DFT results

According to BEEF-vdW, the neutral C vacancy (next to 3 Hf and 3 Ta) in Hf3Ta4NbC8 [P2/m] (32-atom cell, μ_i = μ_i(pure element)) (remark: doubtful: it includes the strain energy of another functional's geometry) has an E_f of 1.2 eV. At the r²SCAN level, neutral Ag on the In site (site 2 of 2) in Ti12AgIn3 [P4/mmm] (32-atom cell, μ_i = μ_i(pure element)) shows an E_f of 1.1 eV. At the r2SCAN+SOC level, the neutral P vacancy (site 4 of 4) in ordered In0.875Ga0.125P0.75Sb0.25 [Cm] (32-atom cell, μ_i = μ_i(pure element)) (remark: doubtful: it includes the strain energy of another functional's geometry) shows an E_f of 2.7 eV. At the optB86b-vdW level, neutral O at an interstitial site in SrCa2Pt [Pnma] (32-atom cell, μ_i = μ_i(pure element)) (remark: doubtful: it includes the strain energy of another functional's geometry) shows an E_f of -5.5 eV.